Computed values

We ran DFT-r2SCAN on Ca₆HfSe₆S₂ (I4/mmm) and found that its D_calc is 3.993 g/cm3, its mean nearest-neighbour distance is 2.790 angstrom, its a is 8.223 angstrom, its unit cell dimension c is 11.77 angstrom, its S–neighbour distance averaged over the 5 closest atoms is 2.859 angstrom and its Se–neighbour distance averaged over the 5 closest atoms is 2.897 angstrom.
We ran DFT-r2SCAN on Hf3CoPt2Ge3 (Amm2) and found that its D_calc is 13.74 g/cm3, its mean nearest-neighbour distance is 2.534 angstrom, its a is 3.886 angstrom, its b-axis lattice constant is 11.63 angstrom, its unit cell dimension c is 6.428 angstrom and its Pt–neighbour distance averaged over the 12 closest atoms is 2.863 angstrom.
We ran DFT-PBEsol on UReO6 (P4/mmm) and found that its D_calc is 6.979 g/cm3, its mean nearest-neighbour distance is 1.911 angstrom, its U–neighbour distance averaged over the 6 closest atoms is 2.048 angstrom and its Re–neighbour distance averaged over the 6 closest atoms is 1.908 angstrom.
When La₄Zn₄SiGe₃ (Imm2) is calculated with DFT-r2SCAN, the D_calc is 6.401 g/cm3, the mean nearest-neighbour distance is 2.720 angstrom, the a is 4.243 angstrom, the b-axis lattice constant is 17.68 angstrom, the unit cell dimension c is 7.352 angstrom and the Si–neighbour distance averaged over the 3 closest atoms is 2.425 angstrom.
When Ca₄MgZn₃ (I4/mmm) is calculated with DFT-r2SCAN, the D_calc is 3.053 g/cm3, the mean nearest-neighbour distance is 3.192 angstrom, the a is 7.444 angstrom, the unit cell dimension c is 14.95 angstrom and the Ca–neighbour distance averaged over the 14 closest atoms is 3.444 angstrom.
When Zn₂Sn₂BiAsSb₂ (P1) is calculated with DFT-PBEsol, the D_calc is 6.205 g/cm3, the mean nearest-neighbour distance is 2.574 angstrom, the a is 6.173 angstrom, the b-axis lattice constant is 6.219 angstrom, the unit cell dimension c is 7.617 angstrom and the As–neighbour distance averaged over the 4 closest atoms is 2.554 angstrom.
We ran DFT-r2SCAN on Ta₃NbNi₁₂ (Immm) and found that its D_calc is 11.55 g/cm3, its mean nearest-neighbour distance is 2.544 angstrom, its a is 5.094 angstrom, its b-axis lattice constant is 7.428 angstrom, its unit cell dimension c is 10.18 angstrom and its Ta–neighbour distance averaged over the 12 closest atoms is 2.573 angstrom.
When Cr₃W₃Pt₂ (R32) is calculated with DFT-PBEsol, the D_calc is 16.28 g/cm3, the mean nearest-neighbour distance is 2.462 angstrom, the a is 6.803 angstrom, the unit cell dimension c is 8.383 angstrom, the Cr–neighbour distance averaged over the 14 closest atoms is 2.794 angstrom and the W–neighbour distance averaged over the 14 closest atoms is 2.808 angstrom.
When Fe₁₁CoB₄ (Pm) is calculated with DFT-r2SCAN, the D_calc is 7.522 g/cm3, the mean nearest-neighbour distance is 2.095 angstrom, the a is 4.338 angstrom, the b-axis lattice constant is 6.687 angstrom, the unit cell dimension c is 5.454 angstrom and the angle between the a and c axes of the conventional cell is 90.82 deg.
We ran DFT-PBEsol on Na₂GaBO₄ (I4̄) and found that its D_calc is 3.707 g/cm3, its mean nearest-neighbour distance is 1.749 angstrom, its a is 4.939 angstrom, its unit cell dimension c is 6.996 angstrom and its Na–neighbour distance averaged over the 4 closest atoms is 2.331 angstrom.
When TiVRuSi₂ (Pmc2₁) is calculated with DFT-r2SCAN, the D_calc is 6.105 g/cm3, the mean nearest-neighbour distance is 2.426 angstrom, the a is 3.734 angstrom, the b-axis lattice constant is 6.118 angstrom, the unit cell dimension c is 6.098 angstrom and the Ti–neighbour distance averaged over the 15 closest atoms is 2.882 angstrom.
When Mn2Fe2PdPt5Ni6 (Fmm2) is calculated with DFT-PBEsol, the D_calc is 13.59 g/cm3, the mean nearest-neighbour distance is 2.554 angstrom, the a is 7.308 angstrom, the b-axis lattice constant is 7.424 angstrom, the unit cell dimension c is 14.91 angstrom and the Pt–neighbour distance averaged over the 12 closest atoms is 2.635 angstrom.
We ran DFT-r2SCAN on Mo₃PtSe₃STe₄ (Cm) and found that its D_calc is 7.401 g/cm3, its mean nearest-neighbour distance is 2.533 angstrom, its a is 12.58 angstrom, its b-axis lattice constant is 7.261 angstrom, its unit cell dimension c is 7.496 angstrom and its angle between the a and c axes of the conventional cell is 124.2 deg.
We ran DFT-PBEsol on Fe₂CuAl₂Ga (I4/mmm) and found that its D_calc is 6.854 g/cm3, its mean nearest-neighbour distance is 2.464 angstrom, its a is 4.123 angstrom, its unit cell dimension c is 17.04 angstrom, its Al–neighbour distance averaged over the 14 closest atoms is 2.666 angstrom and its Ga–neighbour distance averaged over the 14 closest atoms is 2.679 angstrom.
We ran DFT-r2SCAN on TaMnNi₅Rh (Pmmm) and found that its D_calc is 10.82 g/cm3, its mean nearest-neighbour distance is 2.532 angstrom, its a is 3.655 angstrom, its b-axis lattice constant is 5.137 angstrom, its unit cell dimension c is 5.168 angstrom and its Rh–neighbour distance averaged over the 12 closest atoms is 2.600 angstrom.
When Y₆As₂P₃Bi (C2) is calculated with DFT-r2SCAN, the D_calc is 5.481 g/cm3, the mean nearest-neighbour distance is 2.848 angstrom, the a is 7.162 angstrom, the b-axis lattice constant is 12.39 angstrom, the unit cell dimension c is 7.142 angstrom and the angle between the a and c axes of the conventional cell is 109.7 deg.